Simulation summary

(001)-oriented Ag$_2$HgSnS$_4$ surface (I$\bar{4}$2m); r2SCAN; IP: 5.49 eV
(0001)-oriented Hf$_3$TaWSi$_3$N surface (P6$_3$22); r2SCAN; specific surface energy: 2.48 J m⁻²